Compound; Symmetry; Case; Theory; Remark; Result
Zn_Ta substitutional defect in amorphous Cu50Ta50; -; site-averaged; r2SCAN meta-GGA; a learned potential made the glass; "Bader effective charge of Zn, positive for electron loss -0.24 e; Zn Bader volume 14.1 Å3; on-site magnetic moment of Zn 0 μB; nearest-neighbour distance from Zn 2.48 Å"
zinc-blende ZnS; F-43m; V_{S}-H_{i}, charge +1, atom: Zn with 1 H at 1.79 Å and 3 S at 2.33 to 2.39 Å, 1.8 Å from the defect; r2SCAN meta-GGA; -; "ground-state q_Bader(Zn) 0.91 e; Δq_Bader(Zn) relative to the pristine bulk -0.03 e"